Simulation summary

Task: estimate the DD-RSH-CAM result for RbAg₂H₂F (I4/mmm).
Answer: theoretical Eg 2.7 eV

Q: What does GGA-PBEsol give for SrLuPt₂Ga₂ (P-3m1)?
A: The electron-phonon resistivity at 300 K is 23 micro-ohm cm.